Computed values

MoWPt4Ni3 [No. 8] was studied in rMS-RPBEl (remark: doubtful: it includes the strain energy of another functional's geometry), where its energy of mixing from W2Pt4Ni3 and Mo2Pt4Ni3 in the C2/m structure equals -0.306 meV/atom.